Task: estimate the r2SCAN meta-GGA result for a neutral Ac vacancy in Na2AcYS4 in P2/m (32-atom cell, from the pure elements).
Answer: formation energy E_f 10.30 eV

Task: estimate the PET-OMat-S+D3(BJ) (machine-learned potential) result for the point defect Ti(La)^{0} in LaYTiO5 in P1, #1 (32-atom supercell, referenced to the pure elements).
Answer: formation energy E_f 1.09 eV

Q: What does DFT-LDA give for a neutral S vacancy in a sheet of In2S2Se (35-atom cell, from the pure elements)?
A: The formation energy E_f is 1.71 eV.

Task: estimate the r2SCAN meta-GGA result for a neutral H interstitial in Zr3Nb2N5 in C2/m (30-atom cell, from the pure elements).
Answer: formation energy E_f 1.36 eV

Q: What does r2SCAN meta-GGA give for the point defect N(i)^{0} in Mg6Pd5Sn in C2/m, #12 (24-atom supercell, referenced to the pure elements)?
A: The formation energy E_f is 0.74 eV.

Task: estimate the r²SCAN+D3(BJ) result for the point defect Bi(i)^{0} in ZnBi2O6 in P-31m, #162 (27-atom supercell, referenced to the pure elements) (remark: doubtful: the cells may differ in a second way, such as a distortion that only some of them made, so their differences needn't come from the stated change).
Answer: formation energy E_f -3.25 eV

Q: What does r2SCAN meta-GGA give for a neutral In interstitial in In2Ga2BAs5 in Cm (50-atom cell, from the pure elements)?
A: The formation energy E_f is 1.90 eV.

Task: estimate the PET-OMat-S (machine-learned potential) result for a neutral Sn vacancy (site 2 of 2) in SnGe3 in R3m (32-atom cell, Ge-rich).
Answer: formation energy E_f 2.21 eV

Task: estimate the r2SCAN meta-GGA result for the point defect F(i)^{0} in Ca2CrPO7 in Cm, #8 (33-atom supercell, referenced to the pure elements).
Answer: formation energy E_f -2.24 eV

Task: estimate the SevenNet-l3i5 (machine-learned potential) result for a neutral Ge-on-Sn antisite (4-fold site) in La2Ir4Sn3Ge in P-4m2 (30-atom cell, from the pure elements).
Answer: formation energy E_f -0.69 eV

Q: What does AM05 give for the point defect Sn(Ni)^{0} in Y12Ni6Sn in Im-3, #204 (38-atom supercell, referenced to the pure elements) (remark: doubtful: it includes the strain energy of another functional's geometry)?
A: The formation energy E_f is -0.22 eV.

Task: estimate the DFT (PBEsol) result for the point defect H(i)^{0} in HfTa3C2 in P63/mmc, #194 (48-atom supercell, referenced to the pure elements).
Answer: formation energy E_f -0.91 eV

Q: What does r2SCAN meta-GGA give for the point defect V(O)^{0} (3-fold site) in Hf3SiO8 in P-43m, #215 (48-atom supercell, referenced to the pure elements)?
A: The formation energy E_f is 6.60 eV.

Q: What does vdW-DF2 give for the point defect v(V)^{0} (site 3 of 4) in V15Ru in Pm-3m, #221 (Ru-rich environment, 32 atoms per supercell) (remark: doubtful: it includes the strain energy of another functional's geometry)?
A: The formation energy E_f is 1.85 eV.

Task: estimate the HSE06 hybrid DFT result for the point defect Nb(Ti)^{0} in TiNb2Pt in P42/mmc, #131 (32-atom supercell, referenced to the pure elements) (remark: doubtful: it includes the strain energy of another functional's geometry).
Answer: formation energy E_f 0.33 eV

Task: estimate the HSE06 hybrid DFT result for a neutral Y vacancy in YVN2 in P63/mmc (32-atom cell, from the pure elements) (remark: doubtful: it includes the strain energy of another functional's geometry).
Answer: formation energy E_f 5.05 eV

Q: What does DFT (PBEsol) give for the point defect Al(As)^{0} (site 3 of 5) in ordered In0.5Al0.5As0.625Sb0.375 in Cm, #8 (32-atom supercell, referenced to the pure elements) (remark: doubtful: it relaxed to a cell whose proportions differ from the given one's by over 8%)?
A: The formation energy E_f is 1.73 eV.

Task: estimate the DFT (PBEsol) result for neutral vanadium on the silicon site in VSi2 in I4/mmm, #139 (V-rich environment, 27 atoms per supercell).
Answer: formation energy E_f 0.41 eV

Q: What does r2SCAN meta-GGA give for the point defect He(i)^{0} in Zn3Ga3Al in R-3, #148 (28-atom supercell, referenced to the pure elements)?
A: The formation energy E_f is 1.89 eV.

Task: estimate the DFT (PBEsol) result for the point defect V(Sr)^{0} in Sr2CuF6 in Cmce, #64 (36-atom supercell, referenced to the pure elements).
Answer: formation energy E_f 10.69 eV

Task: estimate the DFT (PBEsol) result for the point defect V(S)^{0} (site 3 of 5) in a sheet of Hf2TiS5Se (27-atom supercell, referenced to the pure elements) (remark: doubtful).
Answer: formation energy E_f 2.70 eV

Q: What does TM give for the point defect v(Nb)^{0} (next to 8 Nb) in Nb3V in Fm-3m, #225 (V-rich environment, 32 atoms per supercell) (remark: doubtful: it includes the strain energy of another functional's geometry)?
A: The formation energy E_f is 1.93 eV.

Task: estimate the DFT (PBEsol) result for the point defect V(Hf)^{0} (site 2 of 2) in CaScHf2N4 in Imma, #74 (32-atom supercell, referenced to the pure elements).
Answer: formation energy E_f 7.71 eV

Q: What does PET-OMat-S (machine-learned potential) give for the point defect V(Ru)^{0} in ScRuRh2B in P4/mmm, #123 (30-atom supercell, referenced to the pure elements)?
A: The formation energy E_f is 0.82 eV.

Task: estimate the PBEsol+D3(BJ) result for a neutral As vacancy (next to 4 Al) in GaAl3PAs3 in Pmm2 (32-atom cell, from the pure elements) (remark: doubtful: it includes the strain energy of another functional's geometry).
Answer: formation energy E_f 4.17 eV

Q: What does rev-vdW-DF2 give for the point defect V(Te)^{0} in ordered MoS0.5SeTe0.5 in P3m1, #156 (24-atom supercell, referenced to the pure elements)?
A: The formation energy E_f is 1.92 eV.

Q: What does r2SCAN meta-GGA give for the point defect V(Cu)^{0} in ZrNbCu2Si4 in P4mm, #99 (32-atom supercell, referenced to the pure elements)?
A: The formation energy E_f is 1.21 eV.

Q: What does vdW-DF-cx give for the point defect v(Ti)^{0} (site 4 of 4) in ZrTi4VN6 in P1, #1 (36-atom supercell, referenced to the pure elements) (remark: doubtful: it includes the strain energy of another functional's geometry)?
A: The formation energy E_f is 3.07 eV.

Q: What does PET-MAD-S 1.6 (machine-learned potential) give for the point defect Zn(i)^{0} in ordered Hg0.5Zn0.5Te in P1, #1 (24-atom supercell, referenced to the pure elements)?
A: The formation energy E_f is 0.69 eV.

Q: What does BEEF-vdW give for a neutral N interstitial in HfTa5C5 in C2/m (33-atom cell, from the pure elements) (remark: doubtful: it includes the strain energy of another functional's geometry)?
A: The formation energy E_f is -1.23 eV.

Q: What does HSE06 hybrid DFT give for the point defect V(Ge)^{0} (site 6 of 8) in TaMo2RuGe8 in Pm, #6 (24-atom supercell, referenced to the pure elements) (remark: doubtful: it includes the strain energy of another functional's geometry)?
A: The formation energy E_f is 1.97 eV.

Task: estimate the DFT-LDA result for the point defect Al(i)^{0} in Sr2Zn7Al in P-4m2, #115 (30-atom supercell, referenced to the pure elements) (remark: doubtful: it includes the strain energy of another functional's geometry).
Answer: formation energy E_f 0.65 eV